compound	symmetry	system	method	remark	result
ordered Mg0.75Zn0.25O	P6_3mc	-	HSE06	-	calculated direct band gap 4.50 eV; density 3.55 g/cm3; ΔE vs. competing phases 65 meV atom⁻¹
In2Ni4N	I4_1/amd	point defect H_i	r²SCAN	-	H–host binding energy for a single guest atom -0.35 eV; volume occupied by a single inserted H atom 21.3 Å3; net spin moment change of the simulation cell after inserting one hydrogen atom 0.00 μB
TaSn2F9	P-3m1	-	TASK	-	calculated Eg 4.93 eV
Tc2Mo2Ti3(110)	I4/mmm	-	r²SCAN	-	work function Φ 4.55 eV
Pt3CuAu5	P31m	-	r²SCAN	-	formation enthalpy -0.02 eV per atom
CaAl3	P63/mmc	(11-24) surface	r²SCAN	-	work function Φ 3.58 eV
Cu2Mg10Zn13Te24	Pm	-	r²SCAN	-	formation enthalpy -0.70 eV per atom
low-temperature Ir2LaSi2(001)	-	alternative termination	GGA-PBEsol	-	surface energy γ 1.56 J m⁻²
Be2SeS	P63mc	-	a search for surface states (r²SCAN)	-	semilocal-DFT surface bandgap 3.10 eV
TlNi15CrSi7O32	R3m	-	r²SCAN+U	-	average volume per atom 9.7 Å3/atom
La2OTe2	Ibam	-	GGA-PBEsol	-	calculated direct band gap 0.50 eV
CdAg2SiTe3Se	Cm	point defect Sb_Te	the study of a defect (r²SCAN+rVV10, along one configuration coordinate)	-	acceptor-related photoluminescence bandwidth (room temperature) 0.19 eV
Nb4HSe8	P6_3/mmc	-	r²SCAN+rVV10	-	density 6.20 g/cm3; cohesive energy of the solid 4.90 eV per atom
Fe3Gd4O12	P-1	-	r²SCAN	the magnetic order is undecided	net spin moment 0.53 μB/atom
TcTi2Zr4HfSe16	C2/m	-	r²SCAN+rVV10	the magnetic order is undecided	net spin moment 0.12 μB/atom
cubic SrCsBr3	-	-	r²SCAN+rVV10	-	formation enthalpy -2.26 eV per atom